compound & space group & case & theory & remark & isotropic hyperfine parameter a for ²⁷Al [MHz] & ²⁷Al anisotropic hyperfine constant b (A∥ = a + 2b) [MHz] \\
\hline
w-aluminum nitride & - & phosphorus-on-aluminum substitution (P_Al), charge +1, spin 1/2, about Cs symmetry, nucleus: Al with 4 N at 1.86 to 1.93 Å, 3.15 Å from the atom with the most spin, mean of 2 alike & DD-PBE0 on HSE06 geometries & this charge is never the stable one; the isotropic part lacks core polarization & 25.5 & 1.93 \\
alpha-alumina & R-3c, #167 & complex formed by a chlorine-on-oxygen substitution and an oxygen monovacancy (Cl_O–V_O), charge 0, spin 1/2, about C1 symmetry, nucleus: Al with 5 O at 1.82 to 2.06 Å, 2.56 Å from the atom with the most spin & DD-PBE0 on HSE06 geometries & the isotropic part lacks core polarization & 459 & 22.8 \\